Simulation summary

Calculations on wurtzite GaN with 33.3% Y on the cation sublattice ((0001) film at 0% biaxial strain, one quasi-random Ga32Y16N48 cell) with r2SCAN+rVV10 (remark: not checked against measurements) yield an electromechanical coupling factor kt² of 11.0 %.